First-principles data

Crystal	Symmetry	Case	Theory	Result
orthorhombic GeNiRuSi(010) surface	No. 31	thickness t = 16.5 Å	DFT-PBEsol	surface energy 2.46 J/m2
trigonal Ga4InN6Y	No. 156	O_N center (site 3 of 6), 1 in every 18 substituted	DFT-PBEsol	lattice constant a 3.338 Å; lattice constant c 16.37 Å; mean distance from the doped site to its 4 nearest neighbours 2.133 Å; change in volume per atom 0.962 %